crystal; space group; case; theory; remark; result
CdMg4S2Se3; I-4m2; -; DFT-PBEsol; doubtful; hole effective mass (harmonic mean over directions) 0.610 m₀
KCdCO3F; P-6m2; at 6 GPa; GLLB-SC; doubtful; hole effective mass (harmonic mean over directions) 1.986 m₀
Cs2UO2Cl4; C2/m; ε_biax = +1.5% in the (001) plane; DFT-HSE06; doubtful: the differences between the cells may be largely numerical noise or rounding; hole effective mass (harmonic mean over directions) 4.933 m₀
KLaSn2O6; P4/mmm; +1.2% [100] uniaxial strain; SCAN; doubtful; hole effective mass (harmonic mean over directions) 1.955 m₀
LiICl2; P63/mmc; -; DFT-r2SCAN; -; "hole effective mass (harmonic mean over directions) 0.926 m₀; 50th-percentile optical transition energy 6.450 eV"
wurtzite MgO; -; -; DFT-r2SCAN; -; hole effective mass (harmonic mean over directions) 1.096 m₀
P3Cl14Br; I4/m; -3% uniaxial strain along [110]; DFT-PBEsol; doubtful; hole effective mass (harmonic mean over directions) 3.478 m₀
PbZn3Te4; R3m; -; DFT-PBEsol; -; hole effective mass (harmonic mean over directions) 0.412 m₀
Al4Se4TeS; Pmm2; ε_biax = -3% in the (100) plane; mBJ; -; hole effective mass (harmonic mean over directions) 1.775 m₀
MgScNO; Pbcm; under 1.5 GPa pressure; DFT-r2SCAN; doubtful; hole effective mass (harmonic mean over directions) 0.511 m₀
HgInBr4; P-1; in the unit cell of HgGaBr4; r2SCAN+rVV10; -; hole effective mass (harmonic mean over directions) 1.097 m₀
C7H3F2N; P21/m; under 3 GPa pressure; mBJ; doubtful; hole effective mass (harmonic mean over directions) 2.411 m₀
PtN2; Pa-3; -; N12; -; hole effective mass (harmonic mean over directions) 0.265 m₀
MgZn4S3Se2; I-4m2; -; DFT-r2SCAN; -; hole effective mass (harmonic mean over directions) 0.416 m₀
SnPbMg2Se2Te2; P3m1; -; DFT (LDA); -; hole effective mass (harmonic mean over directions) 0.504 m₀
InGaB2As4; P1; -; DFT-r2SCAN; -; hole effective mass (harmonic mean over directions) 0.140 m₀
Cd3SSe2; P3m1; -; DFT-PBEsol; -; hole effective mass (harmonic mean over directions) 0.183 m₀
B5PAs2Sb2; I-4m2; -; DFT-PBEsol; -; "hole effective mass (harmonic mean over directions) 0.230 m₀; G_VRH 109.6 GPa; Hill Young's modulus EH 256.0 GPa; c11 289.0 GPa; c12 24.43 GPa"
Sr4ZnCdSi4O2S12; P-4; +1% [100] uniaxial strain; r2SCAN+D3(BJ)-ATM; -; "hole effective mass (harmonic mean over directions) 1.283 m₀; E_strain 0.473 meV atom⁻¹; uniaxial stress (tension positive) 0.671 GPa"
B4P3As; Amm2; -; DFT (LDA); -; hole effective mass (harmonic mean over directions) 0.275 m₀
Y2STeH2; P-3m1; -; WC; -; hole effective mass (harmonic mean over directions) 0.362 m₀
S; Cmcm; at 4.5 GPa; rev-vdW-DF2; -; hole effective mass (harmonic mean over directions) 0.348 m₀
Pb2Zn5S4Se3; R3m; -; DFT-r2SCAN; -; hole effective mass (harmonic mean over directions) 0.416 m₀
ordered Zr0.25Ti0.75O2; Pm; -2.4% [010] uniaxial strain; DFT-PBEsol; -; "hole effective mass (harmonic mean over directions) 1.626 m₀; E_strain 6.985 meV atom⁻¹; uniaxial stress (tension positive) -7.709 GPa"